First-principles data

Task: estimate the PBEsol result for Al5P2As3 (space group Imm2) (on the lattice of Ga5P2As3).
Answer: hole mass (harmonic mean over directions) 0.394 m_e